DFT results

r2SCAN meta-GGA run on trigonal IrCo5 in P-3m1, trigonal finished: site magnetic moment (max.) = 2.02 μ_B, net magnetization = 0.00 T, magnitude of the spin polarization at the Fermi level = 0.00 %, energy gain of the FM state over the most stable alternative spin configuration = -6 meV per magnetic atom
HSE06 hybrid DFT run on hexagonal ScB3C3 in P-62m, hexagonal finished: computed band gap = 0.98 eV
HSE06 hybrid DFT run on CaP2O6N2H6 in P21/c finished: computed minimum direct band gap = 7.45 eV
HSE06 hybrid DFT run on monoclinic Sr2Ca7O18H16 in C2/m, monoclinic finished: computed band gap = 4.90 eV
r2SCAN meta-GGA run on monoclinic Ga2Ta6Ge9As in C2, monoclinic finished: heat of formation = -0.23 eV per atom
r2SCAN meta-GGA run on anatase TiO2 in I41/amd, (213) surface finished: γ_surf = 0.89 J/m^2; vs experiment: TiO2 (anatase, I41/amd): mean surface energy = 0.7 J/m²
r2SCAN meta-GGA run on rhombohedral Zr4RbN5 in R-3m, rhombohedral finished: magnetic moment per atom = 0.00 Bohr magnetons per atom
r2SCAN meta-GGA run on rhombohedral Ca4Al6O14 in R3m, rhombohedral, (01-12) facet finished: γ_surf = 1.41 J/m^2